Calculated properties

We ran HSE06 on BaCuAgGeS₃Se (P1) (fixed SrCuAgGeS₃Se cell) and found that its lowest zone-center optical phonon frequency (negative if imaginary) is 33.12 1/cm.
We ran PET-MAD-S 1.6 (machine-learned potential) on Fr₅CuO₂Te (P4/mmm) ((110)-plane biaxial strain: -3%, cell clamped out of plane) and found that its lowest zone-center optical phonon frequency (negative if imaginary) is 16.24 1/cm.
We ran r2SCAN on Cu₄SnSb₁₀ (R3m) and found that its lowest zone-center optical phonon frequency (negative if imaginary) is 25.79 1/cm.
When Ti₃C₂Ta (P6₃/mmc) is calculated with HISS, the lowest zone-center optical phonon frequency (negative if imaginary) is 23.90 1/cm.
When LiAlSiSe₄ (I4̄) is calculated with PBEsol, the lowest zone-center optical phonon frequency (negative if imaginary) is 73.35 1/cm, the one-third of the trace of the high-frequency dielectric tensor is 6.082, the directionally averaged long-wavelength refractive index is 2.466 and the birefringence Δn (n_e − n_o) is 0.085.
When ZrV₂C₂ (Immm) (fixed TiV₂C₂ cell) is calculated with PBEsol, the lowest zone-center optical phonon frequency (negative if imaginary) is 195.2 1/cm.
When Y2AgGa (Amm2) is calculated with HSE06, the lowest zone-center optical phonon frequency (negative if imaginary) is 97.65 1/cm.
When LaScCu₂O₂Te₂ (P4mm) is calculated with r2SCAN (remark: doubtful), the lowest zone-center optical phonon frequency (negative if imaginary) is 33.13 1/cm.
When FrK₄Br₅ (Immm) (+1.2% uniaxial strain parallel to [010]) is calculated with r2SCAN, the lowest zone-center optical phonon frequency (negative if imaginary) is 26.09 1/cm, the one-third of the trace of the high-frequency dielectric tensor is 2.456 and the directionally averaged long-wavelength refractive index is 1.567.
When MgPbZnSe₃ (P3m1) is calculated with HSE06, the lowest zone-center optical phonon frequency (negative if imaginary) is 16.56 1/cm.
When ZnGePAs (R3m) is calculated with PBEsol, the lowest zone-center optical phonon frequency (negative if imaginary) is 64.32 1/cm.
We ran HSE06 on Zn₂CoSn (P6₃/mmc) and found that its lowest zone-center optical phonon frequency (negative if imaginary) is 71.88 1/cm.
When GaOF (R3m) (at 6 GPa) is calculated with r²SCAN+D3(BJ), the lowest zone-center optical phonon frequency (negative if imaginary) is 217.1 1/cm.
When Mg₆ZnS₂Se₅ (R3m) is calculated with PET-OMAD-S (machine-learned potential), the lowest zone-center optical phonon frequency (negative if imaginary) is 23.63 1/cm.
We ran r2SCAN on InNbCu₄ (F4̄3m) and found that its lowest zone-center optical phonon frequency (negative if imaginary) is 96.37 1/cm.
When CdHg₅Se₂Te₄ (Cm) (P = 2 GPa) is calculated with Stillinger-Weber (force field), the lowest zone-center optical phonon frequency (negative if imaginary) is 36.47 1/cm.